DFT results

Task: estimate the DFT-r2SCAN result for La3Pd2Zn4 (C2/m).
Answer: interband part of Im ε(ω) at a photon energy of 0.5 eV 95, interband part of Im ε(ω) at a photon energy of 0.75 eV 66, interband part of Im ε(ω) at a photon energy of 1 eV 47, interband part of Im ε(ω) at a photon energy of 1.25 eV 32, interband part of Im ε(ω) at a photon energy of 1.5 eV 22 and interband part of Im ε(ω) at a photon energy of 2 eV 8.3

Task: estimate the DFT-HSE06 result for Rb₂Pa₂NpSe₆ (C2/m).
Answer: computed VBM–CBM gap 0.33 eV

Task: estimate the DFT-r2SCAN result for Y₂AgGa₃ (P6₃/mmc).
Answer: average QTAIM atomic volume of Y 16.3 Å³, average QTAIM atomic volume of Ag 24.3 Å³ and average QTAIM atomic volume of Ga 22.5 Å³

Task: estimate the DFT-r2SCAN result for Mg4RuGa5 (I4mm).
Answer: D(E_F) 0.17 per eV per atom